Computed values

crystal & symmetry & measured & theory & result \\
\hline
Ge1 O2 & Pbcn, orthorhombic & Ge1 O2 (amorphous): density = 3.65 g/cm³ (293 K); Ge1 O2 (phase not stated): cohesive energy = 5.01 eV per atom (heats of formation) & r2SCAN meta-GGA & density 6.29 g/cm³; E_coh 4.98 eV per atom \\
O5 Ti3 & C2/m, monoclinic & density = 4.24 g/cm³ (298 K) & r2SCAN+U & density 4.13 g/cm³; energy relative to the most stable decomposition products 32 meV atom⁻¹ \\
C2 N4 Rb1 Y1 & Pbcn, orthorhombic & - & r2SCAN meta-GGA & density 3.12 g/cm³; E_coh 5.78 eV per atom \\
Mo3 Re1 Si8 & P3_221, trigonal & - & r2SCAN meta-GGA & density 7.30 g/cm³; energy relative to the most stable decomposition products 110 meV atom⁻¹; E_coh 5.49 eV per atom; electronic density of states at the Fermi level N(E_F) 0.53 per eV per atom \\
Ga1 In1 O4 Zn1 & P2/m, monoclinic & Ga1 In1 O4 Zn1 (R-3m): density = 6.1 g/cm³ (single crystal, epitaxial film, X-ray reflectivity) & r2SCAN meta-GGA & density 6.19 g/cm³; E_coh 4.43 eV per atom \\
N4 Pd2 Ta5 & P6_3/mmc, hexagonal & - & r2SCAN meta-GGA & density 14.48 g/cm³; energy relative to the most stable decomposition products 101 meV atom⁻¹; E_coh 7.08 eV per atom; electronic density of states at the Fermi level N(E_F) 0.40 per eV per atom \\
Bi4 Cs3 O24 Ra4 Rb1 Te4 & P-42m, tetragonal & - & r2SCAN meta-GGA & density 8.08 g/cm³; energy relative to the most stable decomposition products 14 meV atom⁻¹; E_coh 4.12 eV per atom \\
ThRu3 & Cmcm & - & r2SCAN meta-GGA & density 12.43 g/cm³; energy relative to the most stable decomposition products 142 meV atom⁻¹; E_coh 6.34 eV per atom; electronic density of states at the Fermi level N(E_F) 0.77 per eV per atom \\
S1 Si1 Te1 & P2_1/c, monoclinic & - & r2SCAN+rVV10 & density 3.69 g/cm³; energy relative to the most stable decomposition products 17 meV atom⁻¹; E_coh 3.87 eV per atom \\
Co9 Tb1 Zr2 & R-3m, rhombohedral & - & r2SCAN meta-GGA & density 8.78 g/cm³; energy relative to the most stable decomposition products 35 meV atom⁻¹; electronic density of states at the Fermi level N(E_F) 1.06 per eV per atom \\
Ge4 Ir1 Pt3 Ti4 & P-43m, cubic & - & r2SCAN meta-GGA & density 9.96 g/cm³; energy relative to the most stable decomposition products 8 meV atom⁻¹; E_coh 5.79 eV per atom; electronic density of states at the Fermi level N(E_F) 0.67 per eV per atom \\
In3 Sb1 Se3 & Pnma, orthorhombic & - & r2SCAN+rVV10 & density 6.00 g/cm³; energy relative to the most stable decomposition products 6 meV atom⁻¹; E_coh 3.25 eV per atom \\
H4 Mg1 Rb2 & Pnma, orthorhombic & - & r2SCAN meta-GGA & density 2.31 g/cm³; energy relative to the most stable decomposition products 27 meV atom⁻¹; E_coh 2.09 eV per atom \\
Ti4Sn14IrSbO40 & P-1 & - & r2SCANh & density 6.71 g/cm³ \\
Co4 Ge7 Sc4 & I4/mmm, tetragonal & - & r2SCAN meta-GGA & density 6.78 g/cm³; energy relative to the most stable decomposition products -9 meV atom⁻¹; E_coh 4.71 eV per atom; electronic density of states at the Fermi level N(E_F) 0.51 per eV per atom \\
Ga16 Ni7 S32 Se1 & C2/m, monoclinic & - & r2SCAN+rVV10 & density 3.96 g/cm³; energy relative to the most stable decomposition products 51 meV atom⁻¹; E_coh 3.97 eV per atom \\